Task: estimate the DFT-PBEsol result for cubic Lu6In2O (space group No. 225) (+2% biaxial strain in the (001) plane).
Answer: DOS within ~0.2 eV of EF 0.876 states/eV per atom, E_strained − E_unstrained 6.594 meV/atom and average in-plane stress (tensile positive) 2.405 GPa

Q: What does vdW-DF-cx give for tetragonal ordered NiMoSi1.5Ge0.5 (space group No. 99)?
A: The DOS within ~0.2 eV of EF is 0.736 states/eV per atom.

Q: What does LAK give for tetragonal CoGaAl (space group No. 131)?
A: The DOS within ~0.2 eV of EF is 0.434 states/eV per atom.

Q: What does PBEsol+D3(BJ) give for monoclinic Ge3Si4C3 (space group No. 8) (at 4 GPa) (remark: doubtful: the k-mesh, or the interpolation on it, may be too coarse)?
A: The DOS within ~0.2 eV of EF is 0.101 states/eV per atom.

Task: estimate the HISS result for tetragonal Ag6CdGa (space group No. 123).
Answer: DOS within ~0.2 eV of EF 0.276 states/eV per atom

Q: What does r2SCAN+rVV10 give for orthorhombic IrCoNiSi6 (space group No. 44)?
A: The DOS within ~0.2 eV of EF is 0.234 states/eV per atom.

Task: estimate the r2SCAN-L result for hexagonal tin(II) sulfide (SnS) (space group No. 194).
Answer: DOS within ~0.2 eV of EF 0.132 states/eV per atom

Q: What does DFT-HSE06 give for rhombohedral Nb2PtAl3 (space group No. 166)?
A: The DOS within ~0.2 eV of EF is 0.377 states/eV per atom.

Q: What does DFT-PBEsol give for monoclinic Nb2Mo5 (space group No. 12) (+3% biaxial strain in the (001) plane, other dimensions held)?
A: The DOS within ~0.2 eV of EF is 0.542 states/eV per atom, the E_strained − E_unstrained is 48.76 meV/atom and the average in-plane stress (tensile positive) is 15.33 GPa.

Task: estimate the DFT-r2SCAN result for tetragonal FePt2Ga (space group No. 139).
Answer: DOS within ~0.2 eV of EF 0.377 states/eV per atom, average Fermi velocity 5.820 10⁵ m/s, spin polarisation near the Fermi level -43.07 % and maximum site-projected spin moment 3.214 Bohr magnetons

Task: estimate the SCAN result for cubic Y2AuMg (space group No. 225) (-2% biaxial strain in the (111) plane).
Answer: DOS within ~0.2 eV of EF 0.659 states/eV per atom and average Fermi velocity 4.244 10⁵ m/s

Task: estimate the vdW-DF-cx result for tetragonal Ti5Mn4Cu (space group No. 123).
Answer: DOS within ~0.2 eV of EF 1.043 states/eV per atom

Q: What does OFR2 give for Ni5TlP (space group P4/mmm)?
A: The DOS within ~0.2 eV of EF is 0.249 states/eV per atom.

Q: What does rev-vdW-DF2 give for trigonal Ti3SSe2Te3 (space group No. 156) (on the lattice of Hf3SSe2Te3)?
A: The DOS within ~0.2 eV of EF is 0.483 states/eV per atom.

Q: What does HSE06+D3(BJ) give for monoclinic NbZrSe2Te2 (space group No. 12)?
A: The DOS within ~0.2 eV of EF is 0.412 states/eV per atom.

Q: What does r2SCAN+SOC give for orthorhombic Ti3Ga3Al2 (space group No. 47)?
A: The DOS within ~0.2 eV of EF is 0.491 states/eV per atom.

Q: What does DFT-PBEsol give for Co4Au5In (space group P4/mmm) (on the lattice of Co4Pt5In)?
A: The DOS within ~0.2 eV of EF is 1.050 states/eV per atom, the spin polarisation near the Fermi level is -69.45 % and the maximum site-projected spin moment is 1.634 Bohr magnetons.

Q: What does DFT-HSE06 give for orthorhombic Y2Pt3Pd3 (space group No. 47) (+3% biaxial strain in the (001) plane)?
A: The DOS within ~0.2 eV of EF is 0.328 states/eV per atom.

Q: What does DFT-HSE06 give for trigonal PtAuPb2 (space group No. 164)?
A: The DOS within ~0.2 eV of EF is 0.395 states/eV per atom and the average Fermi velocity is 9.765 10⁵ m/s.

Q: What does DFT-r2SCAN give for hexagonal TaCoIr (space group No. 194)?
A: The DOS within ~0.2 eV of EF is 0.681 states/eV per atom.

Q: What does OFR2 give for tetragonal LaCoSn6 (space group No. 123) (at 1 GPa)?
A: The DOS within ~0.2 eV of EF is 0.802 states/eV per atom.

Task: estimate the DFT-r2SCAN result for monoclinic AgZnBi (space group No. 12) (+1.2% biaxial strain in the (010) plane).
Answer: DOS within ~0.2 eV of EF 0.246 states/eV per atom, E_strained − E_unstrained 1.435 meV/atom and average in-plane stress (tensile positive) 0.832 GPa

Q: What does AM05 give for tetragonal Sr6AgIn (space group No. 139) (-0.75% uniaxial strain along [110])?
A: The DOS within ~0.2 eV of EF is 0.950 states/eV per atom.

Task: estimate the DFT-PBEsol result for tetragonal ordered Mo0.5W0.5Ir2In (space group No. 123).
Answer: DOS within ~0.2 eV of EF 0.478 states/eV per atom